| Compound | Symmetry | Case | Functional | Remark | Result |
|---|---|---|---|---|---|
| MgScZr | I4mm, tetragonal | - | DFT (PBEsol) | - | elastic modulus C13 47.17 GPa; elastic modulus C33 80.69 GPa; elastic modulus C44 50.06 GPa; Voigt-Reuss-Hill Poisson ratio ν_VRH 0.265; aggregate compressional wave velocity V_P 5.210 km/s; transverse sound velocity v_t of the polycrystalline aggregate 2.947 km/s |
| LiVPtCd | F-43m, cubic | - | r2SCAN+rVV10 | - | enthalpy of formation -0.22 eV/atom |
| Cu2PbS2Te | Imm2, orthorhombic | - | MACE-MPA-0 (machine-learned potential) | doubtful: it relaxed to a cell whose proportions differ from the given one's by over 8%; without LO-TO splitting | highest optical phonon frequency at Γ 272 1/cm |
| Pb3SnHg2Te6 | P3m1, trigonal | - | DFT (PBEsol) | - | enthalpy of formation -0.23 eV/atom |
| IrPt5 | C2/m, monoclinic | at 8 GPa | hybrid DFT (HSE06) | - | average DOS within approximately ±0.2 eV of the Fermi level 0.989 states/eV per atom |
| La5AgS8 | I-4, tetragonal | +1.6% biaxial strain in the (100) plane | DFT (PBEsol) | - | theoretical electronic band gap 1.40 eV |
| MgCd3Zn2Se6 | Cm, monoclinic | -1.5% biaxial strain in the (001) plane | hybrid DFT (HSE06) | - | theoretical electronic band gap 1.97 eV |
| VHf3S4Te4 | P3m1, trigonal | +3.6% shear strain between [11-20] and [0001] | hybrid DFT (HSE06) | - | average DOS within approximately ±0.4 eV of the Fermi level 0.172 states/eV per atom; spin polarisation in the vicinity of the Fermi level 19.34 %; maximum site-projected spin moment 1.945 Bohr magnetons |
| MnCoNi2Al4 | P4/mmm, tetragonal | - | r2SCAN-L | - | average DOS within approximately ±0.2 eV of the Fermi level 0.598 states/eV per atom |
| MgLa3O | Pm-3m, cubic | - | OFR2 | - | average DOS within approximately ±0.2 eV of the Fermi level 0.785 states/eV per atom |
| InAl4PSb4 | I-4, tetragonal | - | evGW0@r2SCAN | - | theoretical minimum direct band gap 2.106 eV |
| Ta6PtAl | Pm-3, cubic | - | MACE-MPA-0 (machine-learned potential) | without LO-TO splitting | highest optical phonon frequency at Γ 167 1/cm |